diamond-cubic Ge (Fd-3m), Bi on Ge's site next to S on Ge's site, net spin 1 μB at charge 0 and 0 μB at charge -1 | DD-r2SCAN (remark: it has rearranged away from the named sites; one charge is never the lowest (negative U)) | (0/-) level relative to the valence band maximum 0.65 eV | (0/-) level's depth below the conduction band minimum 0.06 eV
low quartz (SiO₂), pair made of N replacing O and a Li interstitial defect (N_O–Liᵢ), net magnetization 1 μB (q = -1), 0 μB (q = -2), metastable geometry for q = -1 | DD-r2SCAN (remark: one charge is never the lowest (negative U); the pair isn't bound at some charges) | (-/2-) level relative to the valence band maximum 8.78 eV | (-/2-) level's depth below the conduction band minimum 1.80 eV